PbScPuO₆ (P3̄1c) by r²SCAN => m_e* in the ab plane 15 m_0, electron effective mass along c 5.2 m_0
Na₂Cr₂AsSe₆ (C2/m) by r²SCAN => effective mass of electrons along the crystallographic a axis 1.5 m_0, electron effective mass m_e* along the b direction 1.9 m_0, conduction-band effective mass normal to the (001) plane 2.2 m_0